- *CoH(PF3) → *Co(PF3) + *H on the Co/Si-terminated CoSi(100) facet: harmonic transition-state theory on r2SCAN+rVV10//rev-vdW-DF2 (remark: the same calculation in rev-vdW-DF2 missed its lab check on barriers; the energy of spin polarization is rev-vdW-DF2's; the slab's lower magnetic state isn't used) log₁₀(k_−1/s⁻¹), reverse step, per site with θ = 1 for each reacting adsorbate, T = 300 °C 12.5